Calculated properties

When Pd2I3Br [C2221] is calculated with r²SCAN, the modulus of rigidity is 8 GPa and the Young modulus is 19 GPa.